SOGGA predicts that Cu4Zn2SnPbS8 (No. 6) (remark: doubtful: it includes the strain energy of another functional's geometry) has a ΔE_mix vs. Pmn21 Cu2ZnSnS4 and Pmn21 Cu2ZnPbS4 of 1.718 meV per atom.